Ag2GeSiTe4 (space group No. 42) by DFT (r2SCAN) → atomic volume 30.7 Å³/atom
SSeTe2Ti2 (space group No. 156) by r2SCAN+D3(BJ) → DOS within ~0.4 eV of EF 0.466 states/eV per atom
AsCuGaPd4 (space group No. 123) by DFT (r2SCAN) → atomic volume 15.0 Å³/atom
Ga4InMgS8 (space group No. 216) by MACE-MPA-0 (machine-learned potential) (remark: without LO-TO splitting) → highest Γ-point phonon frequency 346 1/cm
Al2GaInP4 (space group No. 38), +1% (001) biaxial strain, out-of-plane dimension fixed by DFT (r2SCAN) → average nearest-neighbour interatomic distance 2.400 Å, shortest bond length from Al to its first coordination sphere 2.358 Å, d_max from Al to its first coordination shell 2.430 Å
LaPtNAs (space group P4/nmm) by DFT-PBEsol → atomic volume 17.7 Å³/atom
KLaO6Sn2 (space group No. 12) by MACE-MPA-0 (machine-learned potential) → E_form -2.18 eV/atom
PtCu (space group P4mm) by HSE12 → atomic volume 13.5 Å³/atom
TiAgAl2 (space group Fm-3m) by N12 → lowest ω_opt(Γ) (< 0 if imaginary) 153.9 1/cm
Pb2AsI (space group R3m) by MACE-MPA-0 (machine-learned potential) (remark: without LO-TO splitting) → highest Γ-point phonon frequency 134 1/cm
LaPt2Sn2 (space group No. 139) by DFT-PBEsol → lowest ω_opt(Γ) (< 0 if imaginary) 70.13 1/cm, ρab (phonon-limited, 300 K) 12.62 uOhm cm, phonon-limited resistivity along the c axis at 300 K 37.86 uOhm cm, electron-phonon coupling strength λ 0.398, electron mean free path λ (300 K) 8.937 nm
AlRhF6 (space group R-3) by r2SCAN+SOC → calculated minimum direct band gap 2.451 eV
HfSiV (space group No. 129) by SCAN → atomic volume 15.7 Å³/atom
Ba4CdZn (space group No. 65), -3% biaxial strain parallel to (001) by hybrid DFT (HSE06) → atomic volume 44.5 Å³/atom
Sr2ScTaO6 (space group P4/mmm) by LAK (remark: doubtful) → hole effective mass mh* harmonically averaged over directions 0.821 m0
AsRuTa (space group No. 216), +1.5% biaxial strain parallel to (111) by hybrid DFT (HSE06) → calculated minimum direct band gap 1.425 eV